Computed values

When Cr2Os (Fd-3m) is calculated with DFT (PBEsol), the average volume per atom is 11.9 Å³ per atom.

We ran TM on Ag2Hg2TiS4 (I-42m) and found that its average volume per atom is 21.8 Å³ per atom.